Calculated properties

Ru (0001), bare, reaction [C8H17S]* + Ru(EtCp)2 → EtCp* + [C8H17S]Ru(EtCp) (Ru(EtCp)2 = bis(ethylcyclopentadienyl)ruthenium) at a full inhibitor layer of 1-octanethiol (bound by OctSH → C8H17S* + ½ H2; 5.7 per nm²), less one molecule per cell,, 1.57 nm² supercell | rev-vdW-DF2//r2SCAN+rVV10 (remark: not checked against measurements; the reference layer relaxed to a lower form) | reaction energy from the separated reactants to the adsorbed products 1.58 eV | overall reaction energy, separated reactants to separated products 2.82 eV